Computed values

| crystal | space group | case | theory | vibrational energy ħω of Ar in the fixed host (lowest of three modes) [meV] | vibrational energy ħω of Ar in the fixed host (middle of three modes) [meV] | vibrational energy ħω of Ar in the fixed host (highest of three modes) [meV] |
|---|---|---|---|---|---|---|
| titanium nitride TiN | #225 | argon at an interstitial site (Ar_i), most stable site, Ar takes a site of N and pushes that atom out, Ar next to 6 N and 6 Ti, host N displaced off the lattice sites | r²SCAN | 30 | 35 | 42 |
| Mo | Im-3m | Ar trapped at a vacancy, Ar next to 14 Mo | r²SCAN | 17 | 17 | 17 |